non-crystalline InGaZnO4 formed by cooling at 3 kelvin per picosecond, O atom (bonded to 3 In and 1 Ga; 3.94 Å from the defect) at interstitial H (charge +1; as a hydroxyl; nearest metals Ga at 2.3 Å, In at 2.5 Å, In at 2.8 Å, In at 3.1 Å and Zn at 3.2 Å)
functional: DFT (r2SCAN)
remark: not checked against measurements; a learned potential made the glass; without the cell's charged background, about 0.2 eV higher per unit of positive charge; with the core hole its sign may differ
initial-state contribution to the O 1s binding energy shift from the average over O atoms in the defect-free film: -0.16 eV
O 1s binding energy shift in the initial-state approximation, relative to the same atom without the defect: 0.08 eV